Simulation summary

compound, space group, case, theory, remark, magnetic moment [μB/atom]
Mg4MnPd5(110), "P4/mmm, tetragonal", 4.3 Å slab, r2SCAN+rVV10, not the ground state, 0.48